Calculated properties

optB88-vdW run on ordered La2Ti2Si0.5Ge0.5O9 (Cm) (remark: doubtful: it includes the strain energy of another functional's geometry) finished: ΔH_mix relative to La2Ti2SiO9 (C2/m) and La2Ti2GeO9 (C2/m) = -0.666 meV per atom